Cu3TaAs2I2 (Cmm2), +1.5% biaxial (010) strain at constant perpendicular cell length by HSE06 hybrid DFT => computed minimum direct band gap 1.616 eV
Li6HgCl8 (Fm-3m) by HSE06@PBE => computed minimum direct band gap 3.838 eV